NbTi3O8 (space group Cmmm), In substituting for Ti (site 2 of 2), 1 in 6 by r²SCAN => lattice constant a 6.611 Å, lattice constant b 6.641 Å, lattice constant c 6.069 Å, mean distance from the doped site to its 6 nearest neighbours 2.136 Å, change in volume per atom 2.603 %
NbTaC2 (space group R-3m), neutral interstitial C (C_{i}), calculated in a cell of 28 atoms by PW91 => density of states within about 0.4 eV of the Fermi level 0.324 states/eV per atom
PbSn2S2Se (space group Cmcm) by MACE-MPA-0 (machine-learned potential) => formation energy -0.46 eV per atom
zinc monosulfide (ZnS), (110) slab, ~10 Å thick by PBEsol => ionization energy 6.01 eV
CdS, (110) film, about 10 Å thick, with Te for the outermost S by HSE06@PBE => ionization energy 5.36 eV
orthorhombic magnesium silicon nitride (010) (space group Pna2_1), film 16.2 angstroms in thickness by LDA (remark: doubtful: the k-points may have missed a band edge, or a crossing of bands) => ionization energy 5.91 eV
K2TiF6 (space group P-3m1), (10-10) surface, 14.8 Å film by r2SCAN+D3(BJ)-ATM => ionization energy 7.83 eV
MoHfN2 (100) (space group Pnnm), film 10.1 angstroms in thickness by PBEsol => density of states within about 0.2 eV of the Fermi level 0.648 states/eV per atom
Ni3RuSi8 (space group Pm-3m) by PBEsol => formation energy -0.47 eV per atom
Cs2SnBrCl5 (space group I4mm) by r²SCAN => theoretical band gap 2.67 eV
MnCdSe2 (space group C2/m) by PBE => largest spin moment on one atom 4.562 μB
AlIn2N3 (space group P3m1), neutral N vacancy (V_{N}) (site 6 of 6), 36-atom cell, chemical potentials of the pure elements by PBEsol (remark: doubtful) => formation energy 3.51 eV
Cr2PbSnO8 (space group Immm) by PBEsol => density 6.864 g/cm³, mean distance to the nearest neighbour 1.942 Å, lattice constant a 6.198 Å, lattice constant b 6.575 Å, lattice constant c 6.624 Å, mean distance from Pb to its 6 nearest neighbours 2.143 Å
Al2SrSi2 (space group P-3m1), neutral interstitial Sr (Sr_{i}), 45-atom cell, chemical potentials of the pure elements by PBE => formation energy 1.48 eV
Sn2CuAg5 (space group Pm), Pb on the Sn site (Pb_{Sn}) (site 1 of 2), 25% Pb substitution by LDA => density of states within about 0.4 eV of the Fermi level 0.267 states/eV per atom
Al5NiPt2Ru2 (110) (space group P4mm), film 8.7 angstroms in thickness by MACE-MPA-0 (machine-learned potential) => surface energy 1.55 J/m²